Calculated properties

## ordered Cd0.5Zn0.5O (space group R-3m, rhombohedral)
LDA results
structural energy difference relative to the Pmc21 form: -20.21 meV atom⁻¹